Computed values

## BaGeN2 [Cmce, #64]
r2SCAN meta-GGA results
DOS effective mass of electrons m_de: 0.36 m_e
m*_e along the lightest axis: 0.28 m_e
electron effective mass in the heaviest direction: 0.49 m_e
energy separation to the next conduction band at the CBM: 0.67 eV
valence-band DOS effective mass: 2.08 m_e
m_h* along the lightest direction: 0.81 m_e

## Bi2YNa3 [P-3m1, #164]
r²SCAN+rVV10 results
DOS effective mass of electrons m_de: 2.44 m_e
m*_e along the lightest axis: 0.40 m_e
electron effective mass in the heaviest direction: 3.11 m_e
energy separation to the next conduction band at the CBM: 1.16 eV
valence-band DOS effective mass: 1.29 m_e
m_h* along the lightest direction: 0.13 m_e

## Mg2CaSb2 [P-3m1, #164]
r²SCAN+rVV10 results
DOS effective mass of electrons m_de: 1.10 m_e
m*_e along the lightest axis: 0.24 m_e
electron effective mass in the heaviest direction: 1.30 m_e
energy separation to the next conduction band at the CBM: 1.72 eV
valence-band DOS effective mass: 0.41 m_e
m_h* along the lightest direction: 0.15 m_e

## AgCuNa4Sb2 [Amm2, #38]
r²SCAN+rVV10 results
DOS effective mass of electrons m_de: 0.42 m_e
m*_e along the lightest axis: 0.20 m_e
electron effective mass in the heaviest direction: 0.72 m_e
energy separation to the next conduction band at the CBM: 0.11 eV
valence-band DOS effective mass: 0.61 m_e
m_h* along the lightest direction: 0.44 m_e

## CdSb2O6 [P-31m, #162]
r2SCAN meta-GGA results
DOS effective mass of electrons m_de: 0.27 m_e
m*_e along the lightest axis: 0.26 m_e
electron effective mass in the heaviest direction: 0.31 m_e
energy separation to the next conduction band at the CBM: 4.15 eV
valence-band DOS effective mass: 12.72 m_e
m_h* along the lightest direction: 1.85 m_e

## orthorhombic silicon(IV) sulfide [Ibam, #72]
r²SCAN+rVV10 results
DOS effective mass of electrons m_de: 1.47 m_e
m*_e along the lightest axis: 0.72 m_e
electron effective mass in the heaviest direction: 1.33 m_e
energy separation to the next conduction band at the CBM: 1.21 eV
valence-band DOS effective mass: 3.13 m_e
m_h* along the lightest direction: 1.19 m_e

## SnGaCaH [P3m1, #156]
r²SCAN+rVV10 results
DOS effective mass of electrons m_de: 0.64 m_e
m*_e along the lightest axis: 0.23 m_e
electron effective mass in the heaviest direction: 0.34 m_e
energy separation to the next conduction band at the CBM: 1.94 eV
valence-band DOS effective mass: 0.31 m_e
m_h* along the lightest direction: 0.12 m_e

## indium sesquitelluride (In2Te3) [Cc, #9]
r²SCAN+rVV10 results
DOS effective mass of electrons m_de: 0.14 m_e
m*_e along the lightest axis: 0.12 m_e
electron effective mass in the heaviest direction: 0.17 m_e
energy separation to the next conduction band at the CBM: 0.15 eV
valence-band DOS effective mass: 0.92 m_e
m_h* along the lightest direction: 0.26 m_e
measured: In2Te3 (F-43m): hole mass 1.23 m_e (300 K); In2Te3 (α, cubic, F-43m): electron mass 0.7 m_e

## In5Te6Cl3 [Pm, #6]
r²SCAN+rVV10 results
DOS effective mass of electrons m_de: 0.31 m_e
m*_e along the lightest axis: 0.18 m_e
electron effective mass in the heaviest direction: 0.61 m_e
energy separation to the next conduction band at the CBM: 0.40 eV
valence-band DOS effective mass: 3.17 m_e
m_h* along the lightest direction: 0.32 m_e

## SnBaS2 [P2_1/c, #14]
r²SCAN+rVV10 results
DOS effective mass of electrons m_de: 2.34 m_e
m*_e along the lightest axis: 0.23 m_e
electron effective mass in the heaviest direction: 1.65 m_e
energy separation to the next conduction band at the CBM: 0.24 eV
valence-band DOS effective mass: 1.66 m_e
m_h* along the lightest direction: 0.62 m_e

## In2ScNaCl6 [Fm-3m, #225]
r²SCAN+rVV10 results
DOS effective mass of electrons m_de: 8.26 m_e
m*_e along the lightest axis: 2.90 m_e
electron effective mass in the heaviest direction: 2.90 m_e
energy separation to the next conduction band at the CBM: 0.25 eV
valence-band DOS effective mass: 2.29 m_e
m_h* along the lightest direction: 1.00 m_e

## Li2BaSiSe4 [I-42m]
r²SCAN+rVV10 results
DOS effective mass of electrons m_de: 0.40 m_e
m*_e along the lightest axis: 0.35 m_e
electron effective mass in the heaviest direction: 0.44 m_e
energy separation to the next conduction band at the CBM: 1.83 eV
valence-band DOS effective mass: 0.76 m_e
m_h* along the lightest direction: 0.70 m_e